DFT results

compound; system; theory; remark; net spin on all the Ca atoms [electrons]; net spin on all the In atoms [electrons]; net spin on all the O atoms [electrons]
cubic indium oxide; Ca_In, defect charge 0, S = 1/2, In position (6 × O, d_avg = 2.18 Å), ~C1 point symmetry; DFT-HSE06; a lower, rearranged state exists; 0.00; -0.03; 1.03